Task: estimate the PBEsol result for Mn at the (11-21)[1-100] symmetric tilt grain boundary in hcp Ru (1.19 solute atoms per nm²) (remark: the same calculation in r2SCAN missed its lab check).
Answer: impurity segregation energy at its preferred segregation site, relative to its preferred site in bulk ruthenium (negative if bound) -0.24 eV